Calculations on a Re_Al center in purple gold in Fm-3m, #225 with DFT-r2SCAN (remark: not checked against measurements) yield a solution energy of Re relative to bulk Re and bulk Al of 3.37 eV.